Calculated properties

* CaSr [P4/mmm]: DFT (PBE) mixing energy relative to Ca and Sr in the Fm-3m structure 17.16 meV per atom